ordered KGaS0.25Se1.75 (P3m1), at a pressure of 2 GPa | r2SCAN | density of states within about 0.4 eV of the Fermi energy 0.829 states/eV per atom
ordered CdSn0.5Ge0.5As2 (P1) | LDA | density of states within about 0.4 eV of the Fermi energy 0.174 states/eV per atom | relative energy E_rel (reference: I-4 ordering) 55.84 meV per atom
In6Ag4Rb (P-6m2) | r2SCAN | density of states within about 0.4 eV of the Fermi energy 0.305 states/eV per atom
ordered Ta0.5Nb0.5VN2 (Pm), -0.75% strain applied along the [100] axis | LDA | density of states within about 0.4 eV of the Fermi energy 0.178 states/eV per atom
LaMnSi (P4/nmm), no spin | PBEsol | density of states within about 0.4 eV of the Fermi energy 1.304 states/eV per atom | total energy relative to the ferromagnetically initialized calculation 102.3 meV per Mn atom
Ni5Pt3CoFe3 (Pmm2), biaxially strained by +1% in the (001) plane | PW91 | density of states within about 0.4 eV of the Fermi energy 0.862 states/eV per atom | spin polarisation of the electronic states near the Fermi level -49.85 % | maximum spin magnetic moment on a single atom 2.973 μ_B
MnCuSb (I-4m2), biaxially strained by +2% in the (100) plane | rev-vdW-DF2 (remark: doubtful: the average over energy may be far from the value at the Fermi level itself, and can even change the other way) | density of states within about 0.4 eV of the Fermi energy 0.423 states/eV per atom
HfVO4 (Pc), +1.5% biaxial strain in the (010) plane | PBEsol | density of states within about 0.4 eV of the Fermi energy 0.345 states/eV per atom | spin polarisation of the electronic states near the Fermi level 96.69 % | maximum spin magnetic moment on a single atom 0.761 μ_B | E_strain 4.440 meV per atom | half-trace of the in-plane stress tensor (compression negative) 4.514 GPa
HfSi5C5Sn (P3m1) | r2SCAN (remark: doubtful) | density of states within about 0.4 eV of the Fermi energy 0.172 states/eV per atom
Zr4S2Se3Te3 (P3m1) | LDA | density of states within about 0.4 eV of the Fermi energy 0.459 states/eV per atom
ZrHf6N7 (C2/m), biaxially strained by +2.4% in the (001) plane | r2SCAN | density of states within about 0.4 eV of the Fermi energy 0.314 states/eV per atom | E_strain 21.43 meV per atom | half-trace of the in-plane stress tensor (compression negative) 12.22 GPa
InTlMg10 (C2), biaxially strained by -3.6% in the (001) plane | LDA (VWN) | density of states within about 0.4 eV of the Fermi energy 0.387 states/eV per atom
NbSiC2 (P3m1) | LDA | density of states within about 0.4 eV of the Fermi energy 0.372 states/eV per atom
V3Sb7 (Im-3m), on the lattice of Mo3Sb7 | revTPSS | density of states within about 0.4 eV of the Fermi energy 0.849 states/eV per atom
Cu2MgO3 (P3m1) | RPBE (remark: doubtful) | density of states within about 0.4 eV of the Fermi energy 0.856 states/eV per atom
simple cubic Sb | MS2 (remark: doubtful) | density of states within about 0.4 eV of the Fermi energy 0.488 states/eV per atom